* h-BN [P63/mmc], C on N's site next to interstitial H, at the measured lattice, charge -1, spin 1/2, about C3v symmetry, nucleus: H with 1 C at 1.29 Å, part of the defect and with the most spin: PBEsol on HSE06 geometries (remark: this charge is never the stable one) isotropic ¹H hyperfine coupling a 209 MHz, axial ¹H hyperfine coupling b (A∥ = a + 2b) 17.3 MHz, net spin on the atom (in its Voronoi cell) 0.165 electrons
* bare ruthenium (0001) substrate, band of the symmetric C-H stretch of CH3 bonded to Al (one mode per cell) at the reacting site before the step AlMe2* → AlMe* + Me* (earlier: AlMe3 monomer dissociates at its bond to Me), 1.0 nm² cell: rev-vdW-DF2 (remark: one Me had left the Al atom beforehand, which the equation doesn't show; other bonds also changed, which the equation doesn't show) mean length of the stretching bonds 1.103 Å
* amorphous InGaO_x (In/Ga = 1/1), O atom (bonded to 2 In and 2 Ga; 2.85 Å from the defect) at an O vacancy (charge +2; the missing O was bonded to 3 In and 1 Ga; nearest metals In at 2.4 Å, In at 2.4 Å, Ga at 2.5 Å, In at 2.6 Å and Ga at 3.1 Å): LAK on r2SCAN geometries (remark: such values missed their lab check; a learned potential made the glass; includes a lasting rearrangement of the glass) quadrupole coupling C_Q of ¹⁷O 1.78 MHz
* diamond (carbon), Zn_{C}, neutral, 2 unpaired electrons, 1e20 defects/cm³: r2SCAN + T-matrix and Boltzmann transport (remark: this method missed its lab check; leaves out scattering by the defect's spin or reorientation; rough, as its spin state depends on the k-points) mean phonon-defect scattering rate from the force-constant change alone (4 THz) 42 ns⁻¹, mean phonon-defect scattering rate from the force-constant change alone (6 THz) 1000 ns⁻¹, mean phonon-defect scattering rate from the force-constant change alone (8 THz) 390 ns⁻¹, mean phonon-defect scattering rate from the force-constant change alone (12 THz) 150 ns⁻¹, mean phonon-defect scattering rate from the force-constant change alone (16 THz) 220 ns⁻¹, mean phonon-defect scattering rate from the force-constant change alone (24 THz) 120 ns⁻¹
* the third transition state in the aqueous cleavage of the Si-O bond of SiF3-OSi(OH)3 (a cluster model of SiO2) by HF2⁻, no further explicit waters, etchant at 1 mol/L, associative path; at this point: Si-O breaks: ωB97M-V/SMD//B3LYP-D4 Si-O Wiberg bond order (bond to the leaving group) 0.04, intrinsic atomic orbital charge on the central Si 2.08 e, intrinsic atomic orbital charge on the leaving O -0.90 e
* Ru diffusion along the Σ11 (113)[1-10] symmetric tilt grain boundary in fcc Ir: RPBE (remark: the same calculation in r2SCAN missed its lab check) migration barrier of the pair of substitutional Ru and a vacancy on Ir sites (along [1-10]) 1.21 eV, migration barrier of the pair of substitutional Ru and a vacancy on Ir sites (along [33-2]) 2.36 eV
* a single Fe adatom at a close-packed step of V(110): transition-state theory on PBEsol (remark: the same calculation in r2SCAN+rVV10 missed its lab check on barriers; the adatom is metastable, as it's lower once it enters or rearranges the surface; functionals disagree on its spin) rate per path of descending the step by a hop (25 °C) 3.2e-11 s⁻¹, rate per path of descending the step by a hop (100 °C) 1.4e-06 s⁻¹, rate per path of descending the step by a hop (250 °C) 0.28 s⁻¹, rate per path of descending the step by a hop (400 °C) 250 s⁻¹
* adsorbate-free AlN(10-10), reaction H2 → H* + H* (dissociative adsorption), 0.93 nm² cell: r2SCAN+rVV10 zero-point correction to the activation barrier (from the adsorbed state) -0.01 eV, zero-point correction to the transition-state energy (relative to the separated reactants) 0.13 eV, zero-point correction to the adsorption energy before reaction 0.13 eV, zero-point correction to the reaction energy (from the separated reactants to the product) 0.20 eV
* the reaction SiH3CH3* → SiH2CH3* + H* on Ru/Si-terminated CsCl-type RuSi(110) precovered with 14.4 Si per nm², 0.97 nm² cell: rev-vdW-DF2 (remark: this method missed its lab check on clean surfaces' barriers) activation barrier from the adsorbed reactant 0.78 eV, energy of the transition state relative to the gas-phase reactant 0.48 eV
* amorphous InZnO_x (In/Zn = 1/3), O atom (bonded to 2 In and 2 Zn; 3.34 Å from the defect) at interstitial H (charge +1; as a hydroxyl; nearest metals Zn at 2.4 Å, In at 2.5 Å, Zn at 2.5 Å, In at 2.6 Å and Zn at 3.0 Å): HSE06 on r2SCAN geometries (remark: such values missed their lab check; a learned potential made the glass) quadrupole coupling C_Q of ¹⁷O 1.22 MHz
* amorphous Ga-Zn oxide (Ga:Zn = 2:1), Zn atom (bonded to 4 O; 3.25 Å from the defect) at an O vacancy (charge 0; the missing O was bonded to 3 Ga; nearest metals Ga at 1.4 Å, Ga at 1.9 Å, Ga at 2.7 Å, Zn at 3.2 Å and Ga at 3.5 Å): HSE06 on r2SCAN geometries (remark: such values missed their lab check; a learned potential made the glass) quadrupole coupling C_Q of ⁶⁷Zn 13.3 MHz
* non-crystalline In2O3, In atom (bonded to 6 O; 2.92 Å from the defect) at interstitial H (charge -1; as a hydroxyl; nearest metals In at 2.5 Å, In at 2.6 Å, In at 2.7 Å, In at 2.8 Å and In at 2.9 Å): r²SCAN (remark: not checked against measurements; a learned potential made the glass; it may ionize in a larger cell; metals trap two of the electrons, and in HSE06 such forms are almost never as stable as charge +1; includes a lasting rearrangement of the glass; without the cell's charged background, about 0.2 eV higher per unit of positive charge; with the core hole its sign may differ) initial-state In 1s binding-energy shift (relative to its element's mean in the defect-free film) -0.12 eV, initial-state In 1s binding-energy shift (relative to the same atom without the defect) 0.13 eV
* first saddle point for oxidation of the Si-Si bond of SiH(SiH3)2-SiH3, a cluster model of silicon, by H2O2 in water, 2 further explicit waters, etchant at 1 mol/L, multistep oxidation; at this point: Si-O forms: ωB97M-V/SMD//B3LYP-D4 Si-Si Wiberg bond order (bond to the leaving group) 0.97, intrinsic atomic orbital charge on the central Si 0.00 e, intrinsic atomic orbital charge on the leaving Si 0.47 e
* unsaturated bond on a Ge atom bonded to three other Ge atoms, close to the interface of GeO2 on Ge(111), 1.0 Å into the Ge from interface 1, total charge 0, reaction: Ge• + H2 → Ge-H + H: RPBE + transition-state theory with a kT/h prefactor (remark: one path at one site in one model; the released atom ends up bonded, not free; may include a change elsewhere in the stack; not checked against measurements) log10 of the zero-point-corrected reverse rate per second (at 125 °C) 5.1, log10 of the zero-point-corrected reverse rate per second (at 400 °C) 8.5
* Mo(110), with half a layer of O in threefold hollows (2×1), then modified (added F: 7.2 per nm²), recoil ejection of MoO from the surface, kick along the outward normal to the group MoO as a whole with ligands that it shared with its neighbours, which has 10 Mo-Mo, 1 Mo-F, 1 Mo-O and 2 O-Mo bonds to the surface and whose Mo lies 1.42 Å below the highest atom, 1.12 nm² cell at 0 K, one trajectory after a recoil of 15.35 eV, the departing fragment being the kicked atoms with any ligands that hung on them, less any that have broken away: r2SCAN molecular dynamics magnetic moment within the departing fragment's atomic spheres (at 106.93 fs) 3.65 μB, magnetic moment within the departing fragment's atomic spheres (at 135.6 fs) 3.70 μB, magnetic moment within the departing fragment's atomic spheres (at 167.26 fs) 4.02 μB, magnetic moment within the departing fragment's atomic spheres (at 206.31 fs) 3.79 μB
* H-terminated Ge(100)-(2×1), one H per dimer atom, etch step (*Ge)2(*GeH)GeI + I(g) → (*Ge)(*GeH)GeI2 + *Ge• (I• breaking the Ge-Ge back bond), 1.28 nm² cell: r2SCAN+rVV10 (remark: without the halogen atom's spin-orbit coupling) zero-point correction to the adsorption energy before reaction 0.01 eV
* 4H-carborundum, nearest-neighbor B_{C}–As_{Si} pair, 4H polytype, charge +1, spin 1/2, on the quasi-cubic site of C and the quasi-cubic site of Si, about C1 symmetry, nucleus: Si with 4 C at 1.88 to 1.90 Å, 4.75 Å from the atom with the most spin: PBEsol on HSE06 geometries (remark: probably depends on the cell's size; rough, as it's sensitive to the k-mesh; the isotropic part lacks core polarization) isotropic ²⁹Si hyperfine coupling a 4.76 MHz, axial ²⁹Si hyperfine coupling b (A∥ = a + 2b) -2.42 MHz
* Ni segregated at the Σ3 (111)[1-10] symmetric tilt grain boundary in fcc Al, one solute atom per 0.83 nm²: r²SCAN (remark: not checked against measurements; may depend on the cell's size) free-surface segregation energy from a substitutional site in bulk Al (negative if bound) (solute left where the cleavage finds it) 0.29 eV
* reaction Cu(hfac)(cod)* → Cu(cod)* + hfac* on Al-terminated θ-CuAl2(001) precovered with 21.9 Cu per nm², 1.83 nm² cell, cod: 1,5-cyclooctadiene, hfac: hexafluoroacetylacetonate: r2SCAN+rVV10//rev-vdW-DF2 (remark: the same calculation in rev-vdW-DF2 missed its lab check on clean surfaces' barriers; the saddle has no imaginary mode on a rigid slab; the surface itself rearranges; counts from the reactant's rearranged layer; the layer is metastable; an earlier saddle may be higher; the top lies below the separated reactants or products) energy of the transition state relative to the gas-phase reactant -2.76 eV
* Co diffusion along the Σ17 (410)[001] symmetric tilt grain boundary in fcc Cu: r²SCAN (remark: this method missed its lab check) activation energy including any defect formation (along [001]) 0.68 eV, activation energy including any defect formation (along [1-40]) 1.33 eV
* zircon-type hafnium orthosilicate, nearest-neighbor V_{O}–Ti_{Hf} pair, charge +1, spin 1/2, about Cs symmetry, nucleus: O with 1 Si at 1.65 Å, 1 Hf at 2.19 Å and 1 Ti at 2.19 Å, 2.19 Å from the atom with the most spin: r2SCAN on HSE06 geometries (remark: the sign means little, as η is near 1) quadrupole coupling eQVzz/h of ¹⁷O 3.50 MHz
* amorphous oxide with a metal composition of In:Ga:Zn = 1:1:2, Zn atom (neighbours O at 1.87, 1.96 and 1.98 Å; nearest metal In at 3.19 Å; 2.28 Å from the defect) at an O vacancy (charge +2; the missing O was bonded to 2 In and 2 Zn; nearest metals Zn at 2.3 Å, In at 2.3 Å, In at 2.4 Å, Zn at 2.9 Å and Zn at 3.2 Å): HSE06 on r2SCAN geometries (remark: such values missed their lab check; a learned potential made the glass; includes a lasting rearrangement of the glass) quadrupole coupling C_Q of ⁶⁷Zn 49.8 MHz, field-gradient asymmetry η 0.63
* a free-standing (100) film of 6 cation layers cut from β (C2/m) Ga2O3, indexed on a 12.2 × 3.0 × 5.8 Å cell, 2×1 cell, bare, doped with 2 Mg for Ga and 1 O vacancy per 35 Å² cell, dopants in the middle layers: r2SCAN+rVV10 (remark: not checked against measurements; the k-mesh can miss a band edge) ionisation energy (face with the higher vacuum level) 7.31 eV, ionisation energy (face with the lower vacuum level) 7.16 eV, electron affinity (face with the higher vacuum level) 4.56 eV, electron affinity (face with the lower vacuum level) 4.41 eV, theoretical band gap (counting any surface states) 2.8 eV
* wet-etch reaction in which aqueous OH⁻ breaks the Si-Si bond of silicon modeled as a Si(OH)3-SiH2SiH3 cluster, 3 further explicit waters, etchant at 1 mol/L, associative path: PBE0-D3(BJ)/SMD//B3LYP-D4 (remark: this method missed its lab check) Gibbs energy barrier at 25 °C (largest rise from the reactants or any minimum reached first) 55.4 kJ/mol, log10 of the Eyring rate per bond in s⁻¹ (25 °C, 1 mol/L of etchant) 3.1